Simulation summary

Calculations on a H interstitial defect in polar orthorhombic ZrO2 with derived from HSE06, and from the study of a defect (r2SCAN, against HSE06's band edges) yield a formation energy of H⁺ at hydrogen's donor level of 1.99 eV.
Calculations on a H interstitial defect in LN-type SnZnO3 with derived from HSE06, and from a hydrogen-like model (on r2SCAN's band mass), and from the study of a defect (r2SCAN, against HSE06's band edges) yield a formation energy of H⁺ at hydrogen's donor level of 1.26 eV.
Calculations on a H interstitial defect in spinel Sc2ZnO4 with derived from HSE06, and from the study of a defect (r2SCAN, against HSE06's band edges) yield a formation energy of H⁺ at hydrogen's donor level of 2.40 eV.
With derived from HSE06, and from the study of a defect (r2SCAN, against HSE06's band edges), we obtain for a H interstitial defect in pyrochlore Sc2Ge2O7 a formation energy of H⁺ at hydrogen's donor level of 2.53 eV.
With derived from HSE06, and from the study of a defect (r2SCAN, against HSE06's band edges, with one trapped carrier's self-interaction removed), and from the study of a defect (r2SCAN, against HSE06's band edges), we obtain for interstitial H in AgTaP2O6(P2O7) [P212121] a formation energy of H⁺ at hydrogen's donor level of 1.13 eV.
With derived from HSE06, and from a hydrogen-like model (on r2SCAN's band mass), and from the study of a defect (r2SCAN, against HSE06's band edges), we obtain for a H interstitial defect in inverse spinel SnZn2O4 [No. 74] a formation energy of H⁺ at hydrogen's donor level of 1.45 eV.
Calculations on a H interstitial defect in Y2O4 [No. 12] with derived from HSE06, and from the study of a defect (r2SCAN, against HSE06's band edges) yield a formation energy of H⁺ at hydrogen's donor level of 0.87 eV.
With derived from HSE06, and from the study of a defect (r2SCAN, against HSE06's band edges), we obtain for a H interstitial defect in Ga5Bi3O12 [No. 230] a formation energy of H⁺ at hydrogen's donor level of 1.81 eV.